Calculated properties

When TaWS3Se in P3m1 is calculated with LAK (remark: doubtful: it includes the strain energy of another functional's geometry), the ΔEf is -0.90 eV atom⁻¹.
We ran DFT-PBEsol on ScN in P63/mmc and found that its D_calc is 4.236 g/cm3, its mean nearest-neighbour distance is 2.264 Å, its lattice parameter a is 3.123 Å, its cell parameter along the c axis is 5.474 Å and its minimum nearest-neighbour distance for Sc is 2.264 Å. Experiment gives ScN (B1, Fm-3m) a density of 4.21 g/cm³.
We ran SevenNet-l3i5 (machine-learned potential) on MgZrRuZn in F-43m (remark: without LO-TO splitting) and found that its highest phonon wavenumber at q = 0 (without LO–TO splitting) is 263 cm^-1.
When CrWN2 in P-3m1 (uniaxial strain ε = +2% along [0001]) is calculated with revTPSS (remark: doubtful), the calculated band gap is 0.00 eV.
When B2 RuAl (uniaxial strain ε = +1.6% along [001]) is calculated with DFT-PBE, the lowest Γ-point phonon frequency excluding acoustic modes (imaginary reported as negative) is 302.8 cm^-1.
When Fe3CoNi8 in Pmmm (biaxial ε∥ = -2.4%, (001) plane) is calculated with MEAM (force field), the mean atomic volume is 11.0 Å³ per atom.
When CuGeO2 in P4/nmm is calculated with vdW-DF-cx (remark: doubtful: it includes the strain energy of another functional's geometry), the ΔEf is -0.80 eV atom⁻¹.
We ran optB88-vdW on PtCu2Al3 in Fmm2 (at a pressure of 4.5 GPa) and found that its density of states within about 0.2 eV of the Fermi energy is 0.341 states/eV per atom.
We ran HSE06@PBE on NaYGe2O6 in P4/mmm (at 8 GPa) and found that its calculated band gap is 3.23 eV.
When ZnSiN2 in R-3m is calculated with DFT-PBE, the effective mass of electrons is 0.42 mₑ.
We ran DFT (LDA) on Hf2CN in R-3m (biaxial ε∥ = +1%, (11-20) plane) and found that its density of states within about 0.2 eV of the Fermi energy is 0.234 states/eV per atom and its Fermi-surface average of vF is 8.743 10⁵ m/s.
When In2GaAl3N6 in P31m (+2.4% uniaxial strain along [0001], other dimensions held) is calculated with DFT-PBE, the effective mass of electrons is 0.16 mₑ.